Computed values

[LDA] bilayer of MoSiGeN4 (N-Ge-N-Mo-N-Si-N from the bottom) on WSi2N4 sliding from AbBcBbA BcCaCcB to AbBcBbA CaAbAaC stacking, stacking order: bottom → top, anions: uppercase, in-plane lattices: strained to match (remark: not checked against measurements; the LDA lacks long-range dispersion): interlayer binding energy (in AbBcBbA BcCaCcB stacking) = 9.99 meV/Å²
[r2SCAN+rVV10] (101)-oriented alpha-cristobalite SiO2 with 4.9 Q3 Si-OH surface sites per nm², band of the rock of CH3 bonded to N (mixed with the antisymmetric deformation of CH3 bonded to N; the highest in wavenumber of 3 such; 3 modes per cell) at the reacting site after the step B-O-H* + Hf(NMe2)4 → B-O-Hf(NMe2)3* + HNMe2 (earlier: BCl3 binds at O-H and loses Cl as HCl, then H2O replaces the grafted group's Cl with OH, releasing HCl (twice)), 1.6 nm² supercell (remark: the product may have lower forms): proportion of the band due to the named motion = 67 %
[rev-vdW-DF2] N2H4* on I-precovered Mo(110), 5.3 I nm⁻², 1.12 nm² surface supercell (remark: this method missed its lab check on clean surfaces): ΔE_ads (negative for stable adsorption) = -1.29 eV, change in E_ads with respect to the pristine surface (positive = less strongly bound) = 0.44 eV
[rev-vdW-DF2//r2SCAN+rVV10] GaN(0001) (initially 0.75 ML NH2 + 0.25 ML NH3 filling the Ga top sites) with 8.6 Cl atoms per nm² in place of NH2, reaction NH2(surface) + HCl(g) → Cl(surface) + NH3(g), surface unit cell of 1.05 nm² (remark: not checked against measurements; the polar slab has an unscreened field): average ΔE of reaction over the coverage range from zero to the present coverage = -0.79 eV, mean reaction energy between 5.7 nm⁻² and this coverage = -0.47 eV
[ωB97X-D3(BJ)] gas-phase ligand exchange NiH(tmeda)Cl + SiH4 → NiH2(tmeda) + SiH3Cl, tmeda: tetramethylethylenediamine (remark: a ground state's spin is unsure): ΔrS(298 K, 1 bar) = -5.9 J/(mol K), ΔZPE of reaction = 4.6 kJ/mol
[LAK with a full core hole on r2SCAN geometries] amorphous InGaO_x (In/Ga = 1/5), O atom (neighbours Ga at 1.86 Å (which has 4 O), Ga at 1.99 Å (4 O), In at 2.09 Å (6 O)), non-defective cell, melt-quench realization 3, spectrum broadened by 1 eV, photon energies calibrated using the experimental ZnO peak (remark: not checked against measurements; a learned potential made the glass): O K-edge XAS peak cross-section (1st of 3 peaks) = 0.99 Mb, maximum cross-section σ_max of O K-edge absorption peak 2 of 3 = 0.75 Mb, O K-edge XANES intensity at the top of peak 3 of 3 (as a cross section) = 0.67 Mb
[r2SCAN] TaSi2 (P6222), Fe migration by the interstitial mechanism (remark: not checked against measurements): diffusion barrier along [001] = 2.47 eV, barrier to long-range 3D migration = 2.58 eV, transition-state solution energy of Fe, highest saddle, vs. elemental bulk Fe = 4.46 eV
[DD-PBE0 on HSE06 geometries] cubic Y2O3 (Ia-3), oxygen–yttrium divacancy (V_O–V_Y), charge -2, spin 1/2, on the Y site with 6 O at a mean 2.28 Å, about C1 symmetry, nucleus: O with 4 Y at 2.25 to 2.30 Å, 6.26 Å from the atom with the most spin: ¹⁷O hyperfine coupling (Axx + Ayy + Azz)/3 = -9.79 MHz, anisotropic ¹⁷O hyperfine coupling constant b (A∥ = a + 2b) = -1.60 MHz, quadrupolar coupling constant χ of oxygen-17 = -0.82 MHz, local spin population from Voronoi analysis = 0.011 electrons
[r2SCAN] NiSi2 (Fm-3m), Cl at a vacancy of Si near Si on Ni's site (remark: the real crystal may never be dilute in its defects): relaxation volume V_rel calculated with a supercell of 192 lattice sites = 19.4 Å3, d_min(defect–Ni) = 2.35 Å, QTAIM charge of the Cl defect atom = -0.64 e
[LAK on r2SCAN geometries] amorphous InZnO_x (In/Zn = 5/1), In atom (bonded to 5 O at 2.07 to 2.33 Å), pristine, quenched model 7 (remark: such values missed their lab check, which had only other elements; a learned potential made the glass): ¹¹⁵In C_Q = 161 MHz
[r2SCAN] InP (F-43m), (111)-oriented surface, topmost In atom on the In-terminated side of a relaxed 20.5 Å thick (1×1) slab, other side P-terminated, cleaved between planes 2.56 Å apart (remark: may depend on the slab's thickness): vertical shift from the bulk lattice site (positive towards the vacuum) = 0.00 Å, lateral displacement relative to the bulk-terminated position = 0.00 Å, net Bader charge = 0.70 e, d_min(In-P) = 2.547 Å, local magnetic moment = 0.21 Bohr magnetons
[r2SCAN on HSE06 geometries] monoclinic HfO2 (P21/c), S on O's site next to Y on Hf's site, charge 0, spin 1/2, on the O site with 3 Hf at a mean 2.08 Å, about C1 symmetry, nucleus: O with 3 Hf at 2.11 to 2.24 Å and 1 Y at 2.32 Å, 2.92 Å from the atom with the most spin (remark: this charge is never the stable one; in a test radical the isotropic part was over 25% off the all-electron value): ¹⁷O hyperfine coupling (Axx + Ayy + Azz)/3 = -14.9 MHz, anisotropic ¹⁷O hyperfine coupling constant b (A∥ = a + 2b) = -6.33 MHz
[BEEF-vdW on rescaled rev-vdW-DF2 geometries] Zr in place of one Ir atom 3.5 Å below the Si-terminated IrSi(011) surface, axes b < a < c (remark: the same calculation in rev-vdW-DF2 missed its lab check on pure metals; a whole plane shifted sideways, so it may depend on the slab's size): ΔE_sub (Zr from Zr(s), Ir to Ir(s)) = 0.34 eV
[TASK] Al_Si near the SiO2/Al0.25Ga0.75N heterointerface on the polar faces, 5.9 Å inside a-SiO2, from interface 1, the metal face (0001) of Al0.25Ga0.75N against SiO2, at a 4-fold O-coordinated site (remark: one site in one model; shallow levels aren't counted): q (E_VBM ≤ EF ≤ E_CBM, Al0.25Ga0.75N) = -1 e
[collision theory for hard spheres 5 Å across] gas-phase oxidative addition Ru(Me-amd)2(CO) + SiH2Cl2 → RuH(Me-amd)2(SiHCl2)(CO), Me-amd: N,N'-dimethylacetamidinate (remark: not checked against measurements; no saddle was found, and the real rate may be far lower; may be far slower at low pressure): log10 of an upper bound on the high-pressure-limit rate coefficient in cm³ molecule⁻¹ s⁻¹ at 100 °C = -9.6, log10 of an upper bound on the high-pressure-limit rate coefficient in cm³ molecule⁻¹ s⁻¹ at 200 °C = -9.5, log10 of an upper bound on the high-pressure-limit rate coefficient in cm³ molecule⁻¹ s⁻¹ at 300 °C = -9.5, log10 of an upper bound on the high-pressure-limit rate coefficient in cm³ molecule⁻¹ s⁻¹ at 400 °C = -9.5
[HSE06 on r2SCAN geometries] amorphous In-Ga-Zn oxide (In:Ga:Zn = 4:1:1), O atom (bonded to 4 In; to 3 In without the defect; 3.92 Å from the defect) at an O vacancy holding one H (charge +1; as H on metal; the missing O was bonded to 3 In; nearest metals In at 2.1 Å, In at 2.2 Å, In at 2.9 Å, In at 3.7 Å and In at 3.7 Å) (remark: such values missed their lab check; a learned potential made the glass): C_Q (e²qQ/h) of ¹⁷O = -1.89 MHz
[r2SCAN molecular dynamics] AlAs (F-43m), Al PKA, single 29.7 eV recoil along [-1 0.15 0.55] in a 144-atom cell at 0 K, 4-fold As coordination, launched 46° from the vector to a bonded neighbour, initial line of flight passing 1.1 Å from the As atom 4.6 Å ahead: PE at 35.93 fs, referenced to the perfect lattice = 9.83 eV, PE at 54.4 fs, referenced to the perfect lattice = 12.67 eV, PE at 81.89 fs, referenced to the perfect lattice = 18.78 eV, PE at 123.24 fs, referenced to the perfect lattice = 21.83 eV, PE at 180.58 fs, referenced to the perfect lattice = 21.39 eV, PE at 271.24 fs, referenced to the perfect lattice = 20.89 eV
[rev-vdW-DF2] O in-diffusion at C49-TiSi2(021) with Si termination, axes a < c < b, the most weakly bound atom of an adsorbed layer of 9.8 O atoms/nm² (8 per cell), with the others left on the surface, from its most stable site up to 2.37 Å deep to that 2.37 to 4.73 Å deep (remark: not checked against measurements; the real surface would probably be partly covered by its own adatoms; the layer reconstructs the surface, and other reconstructions may be lower; a whole plane shifted sideways, so it may depend on the slab's size; metastable, as a structure with another adatom moved lies over 1 eV lower): overall activation barrier Ea (not ZPE-corrected) = 1.64 eV, ZPE correction to Ea = -0.03 eV, prefactor of the rate constant at 300 °C = 8.3e+12 s⁻¹
[r2SCAN] Mn atom at the coherent Ir/Ru interface with Ir(111) ∥ Ru(0001), one solute atom per 0.77 nm², with Ru strained 0.5% and 0.5% to fit a 1:1 surface-cell match at 0° rotation (remark: this method missed its lab check; an idealized interface, with no sites tried inside the Ru; the conductor would break within itself first): Δ(2γ_int) per solute atom in the Rice-Wang model, solute on the Ru fracture surface (negative = embrittling) = 0.79 eV, areal change in interface separation energy caused by the solute, solute left on the Ru surface = 0.16 J m⁻²
[RPBE] single Ag atom adsorbed on Hf(0001) (remark: the same calculation in r2SCAN+rVV10 missed its lab check on metal adatoms; the slab's magnetism may be an artefact): adatom adsorption energy E_ads (gas-phase atom as zero, negative if bound) = -2.584 eV
[LDA on PBEsol geometries] Ru (P63/mmc), randomly placed Ta atoms on Ru sites, 12.0 per 100 lattice sites: Fermi-level DOS per atom = 0.81 states/(eV atom)
[r2SCAN ΔSCF on r2SCAN+rVV10 geometries] F-terminated Si(100)-(2×1) (one F per dimer atom), O atom (in C6H15O3Si; bonded to C and Si; one of 3 alike) of reacted Si(OEt)4 (split into C6H15FO3Si (with F from the slab, with no bond to the surface) and C2H5O (on Si)), 0.85 nm⁻² coverage (remark: its lab check passed, but had no case like this; other products may be lower): BE(O 1s) relative to E_vac of the surface prior to adsorption (single-line experimental calibration) = 537.64 eV
[rev-vdW-DF2] formation of cyclo[CCCHCCH(O)CH]* and H* from cyclo[CCCHCH(O)CHCH]* on the Ir(100) facet: transition-state C–H bond length for the bond being broken = 1.69 Å, imaginary frequency of the transition state (magnitude, rigid slab) = 895 1/cm, net charge on the adsorbate at the saddle point (Bader partitioning) = -0.94 e, zero-point energy correction to the forward activation energy = -0.20 eV
[LDA] (Na, Ga) co-doped layered hexagonal ZnO with 4.17% Na and 4.17% Ga on the cation sites, layers held flat, σ = 0, single SQS configuration, Zn44Na2Ga2O48 (remark: the same calculation in HSE06 missed its lab check): calculated band gap Eg (counting any defect levels) = 0.95 eV